DFT results

r2SCAN predicts that GaNb₁₂Sn₃ (Pmmm) has an absorptive part of the interband relative permittivity at 3 eV of 22 and an absorptive part of the interband relative permittivity at 5 eV of 9.6.